1. GeH3-SiH3 + NH4⁺/F⁻ (aqueous Ge–Si cleavage, SiGe cluster model), reactants plus 3 explicit H2O, preformed etchant complex conc. 1 M, direct non-adduct route: ωB97M-V/C-PCM//B3LYP-D4 (remark: this method missed its lab check; in ωB97M-V/SMD it lies below a neighboring minimum, so is no barrier from that side) free energy of the third activated complex (H transfer) relative to the sum of the individual reactant free energies at 25 °C 152.7 kJ mol⁻¹
2. the aqueous oxidation of the In-P bond of In(OH)2(H2O)-PH2 (a cluster model of InP) by HO2⁻, 3 further explicit waters, etchant at 1 mol/L, multistep oxidation: PBE0-D3(BJ)/SMD//B3LYP-D4 (remark: this method missed its lab check; includes the metal's uptake of water; the metal may hold too few waters) ΔG(isolated reactants → TS3) at 25 °C with In-P bond breaking and H transfer in TS3 -304.6 kJ mol⁻¹
3. OH⁻-mediated Si–N bond breaking in the Si(OH)3-NHSiH3 cluster model of silicon nitride in water, 1 extra explicit H2O, 1 M etchant, associative mechanism: ωB97M-V/C-PCM//B3LYP-D4 (remark: this method missed its lab check; in ωB97M-V/SMD it lies below a neighboring minimum, so is no barrier from that side; with so few waters the separated reactants lie too high, so the etchant seems too reactive) ΔG(isolated reactants → TS3) at 25 °C with Si-N bond breaking and H transfer in TS3 10.5 kJ mol⁻¹
4. aqueous cleavage of the Ge-Ge bond of Ge(OGeH3)3-GeH3 (a cluster model of germanium under its native oxide) by F⁻, 3 additional explicit water molecules, 1 M etchant, associative mechanism: r2SCAN-D4/SMD//B3LYP-D4 (remark: this method missed its lab check; the vibrations don't confirm a saddle) Gibbs free energy of TS3 (Ge-O bond formation) relative to the separated reactants at 25 °C 129.5 kJ mol⁻¹
5. Ge–Ge bond rupture on H₂O attack in aqueous medium (germanium represented by the cluster Ge(OH)F2–GeH3), 3 additional explicit water molecules, pure water, associative mechanism: ωB97M-V/C-PCM//B3LYP-D4 (remark: this method missed its lab check; in ωB97M-V/SMD it lies below a neighboring minimum, so is no barrier from that side) free energy of the third activated complex (H transfer) relative to the sum of the individual reactant free energies at 25 °C 174.2 kJ mol⁻¹
6. the aqueous cleavage of the Si-O bond of Si(OSiH3)F2-OSiH3 (a cluster model of SiO2) by acid hydrolysis with H3O⁺, 2 further explicit waters, etchant at 1 mol/L, associative path: LC-ωPBE-D3(BJ)/SMD//B3LYP-D4 (remark: this method missed its lab check; probably too high, as the hydronium must stay beside the bond) ΔG(isolated reactants → TS3) at 25 °C with Si-O bond breaking and H transfer in TS3 86.3 kJ mol⁻¹, relative free energy of the product complex (PC) at 25 °C, with the sum of the isolated reactants set to zero 50.6 kJ mol⁻¹
7. rupture of the silicon–oxygen bond of the low-k organosilicate model compound Si(CH3)F2-OSiH3 by H3PO4 in an aqueous medium, 3 additional explicit water molecules, 1 M etchant, associative mechanism: r2SCAN-D4/SMD//B3LYP-D4 (remark: this method missed its lab check; in ωB97M-V/SMD it lies below a neighboring minimum, so is no barrier from that side) relative Gibbs energy of TS3 (Si-O scission, 25 °C, separated reactants = 0) 57.7 kJ mol⁻¹
8. Nb–N bond cleavage in NbO(OH)2-NHNbO(OH)2 (a cluster model of an oxidized niobium nitride surface) by HF2⁻ in aqueous solution, 3 additional explicit water molecules, 1 M etchant, pathway in which the metal first binds the incoming group: ωB97M-V/SMD//B3LYP-D4 (remark: this method missed its lab check; the vibrations don't confirm a saddle; includes the metal's uptake of water; the metal may hold too few waters; forms with a further bridge, which can be much lower, were left out) relative Gibbs energy of TS3 (Nb-N scission, 25 °C, separated reactants = 0) -100.3 kJ mol⁻¹
9. the aqueous cleavage of the Si-Si bond of SiF3-SiH(SiH3)2 (a cluster model of silicon) by OH⁻, 3 further explicit waters, etchant at 1 mol/L, associative path: LC-ωPBE-D3(BJ)/SMD//B3LYP-D4 (remark: this method missed its lab check; in ωB97M-V/SMD it lies below a neighboring minimum, so is no barrier from that side) free energy of the third activated complex (H transfer) relative to the sum of the individual reactant free energies at 25 °C -12.3 kJ mol⁻¹, free energy of the H-transfer transition state TS4 relative to the isolated reactants at 25 °C -6.1 kJ mol⁻¹